DFT results

r2SCAN+rVV10 gives the reaction Al-N + H2O → Al-OH + H-N of one molecule with one Al-N bond in a-Al3O3N (at one 1.89 Å bond picked as typical, with the attacked Al bonded to 2 O and 2 N, and the leaving N to 4 Al at angles of 95°, 105° and 127° to the bond, in the product) (remark: a learned potential made the glass; other bonds change too; the molecule falls apart with no barrier; the attacked bond doesn't fully break) a distance from the attacked Al to the leaving N of 1.95 Å, a distance from the attacked Al to the molecule's O of 1.96 Å, a distance from the molecule's O to the transferred H of 1.91 Å and a distance from the leaving N to the transferred H of 1.02 Å.